DFT results

crystal & symmetry & system & theory & remark & result \\
\hline
La$_2$IrGe & - & (100) film, thickness ≈ 11 Å, indices referred to the ordered cell & HSE06 hybrid DFT & - & DOS near E$_F$ (about ±0.2 eV) 0.580 states/eV per atom \\
SnSb$_4$Te$_7$ & P$\bar{3}$m1, No. 164 & substitutional Pb impurity at the Sb site (site 1 of 2), 1-in-12 replacement & rVV10 & doubtful & substitutional energy -0.36 eV \\
Y4Rh3Au & P4/mmm & neutral Y vacancy (14-fold site), 32-atom cell & r2SCAN+SOC & - & DOS near E$_F$ (about ±0.4 eV) 0.529 states/eV per atom \\
NbW$_3$ (110) surface & Fm$\bar{3}$m, No. 225 & 4.5 Å thick film & r2SCAN meta-GGA & - & DOS near E$_F$ (about ±0.2 eV) 0.946 states/eV per atom \\
ZrTeS$_4$ & - & substitutional Sb impurity at the Te site in a sheet, 1-in-6 replacement & HSE06 hybrid DFT & doubtful: it includes the strain energy of another functional's geometry & substitutional energy -0.60 eV \\
La$_5$PtZn$_4$ (101) surface & P4/mmm, No. 123 & 14.5 Å thick film & r2SCAN+SOC & doubtful: it includes the strain energy of another functional's geometry & surface formation energy 0.92 J m-2 \\
CrAl (001) surface & P4/nmm, No. 129 & 11.6 Å thick film & GGA-PBEsol & - & surface formation energy 1.32 J m-2 \\
La$_2$CoGe$_2$ & C2/m, No. 12 & neutral La vacancy (8-fold site), calculated in a cell of 30 atoms & r2SCAN+rVV10 & - & DOS near E$_F$ (about ±0.4 eV) 0.827 states/eV per atom \\
LaPd$_2$Sn$_2$ (010) surface & C2/m, No. 12 & 6.8 Å thick film & GGA-PBEsol & - & surface formation energy 1.29 J m-2 \\
ordered ZnSi$_{0.25}$Ge$_{0.75}$O$_3$ & R3, No. 146 & - & MACE-MPA-0 (machine-learned potential) & - & G$_{VRH}$ 100.5 GPa; VRH-averaged elastic modulus E 256.9 GPa; maximum phonon frequency at Γ (simulation cell) 709.2 cm^-1; alloy formation enthalpy from the R3c parent compounds ZnGeO$_3$ and ZnSiO$_3$ 4.145 meV atom⁻¹; Hill-averaged Poisson ratio 0.278; longitudinal acoustic velocity (polycrystalline average) 7.370 km s⁻¹ \\
Be2CuGaTe4 & I-42m & Se substituting for Te, 1 in 16 & PET-OMat-S (machine-learned potential) & - & substitutional energy -0.43 eV \\
Ti$_3$TaAl$_4$ & P4/mmm, No. 123 & substitutional Si impurity at the Al site (next to 4 Al and 8 Ti), 1-in-16 replacement & r2SCAN-L & - & DOS near E$_F$ (about ±0.4 eV) 0.720 states/eV per atom \\
MgMn$_2$Te$_4$ & I4$_1$/amd, No. 141 & neutral Mg vacancy, calculated in a cell of 28 atoms & r2SCAN meta-GGA & - & DOS near E$_F$ (about ±0.4 eV) 0.397 states/eV per atom; spin polarization near E$_F$ 91.05 %; total spin moment per cell 30 μB; max. atomic spin moment m$_s$ 4.228 μB \\
Mg$_3$VRh$_4$ (110) surface & P4/mmm, No. 123 & 10.8 Å thick film & PET-OMat-S (machine-learned potential) & - & surface formation energy 1.57 J m-2 \\
Fr$_3$Cu$_2$AgSb$_2$ & C2/m, No. 12 & - & N12 & - & bulk modulus B$_0$ 15 GPa \\
ordered Hf$_{0.5}$Ti$_{0.5}$C (100) surface & Pmmn, No. 59 & 9.5 Å thick film & HSE06 hybrid DFT & doubtful: it includes the strain energy of another functional's geometry & surface formation energy 3.84 J m-2 \\